Al8As7Sb in No. 6, -1.2% uniaxial strain along [010]
functional: DFT-PBEsol
harmonic average of the effective mass of holes over crystal directions: 0.287 m_0
E_strain: 1.084 meV atom⁻¹
uniaxial stress (+ tensile, − compressive): -1.220 GPa

Ni2LuSi2 in No. 139, -3% biaxial strain in the (001) plane, other dimensions held
functional: DFT-PBEsol
electronic density of states near the Fermi level (within about 0.2 eV): 0.638 states/eV per atom
E_strain: 27.52 meV atom⁻¹
average in-plane stress (tensile positive): -10.99 GPa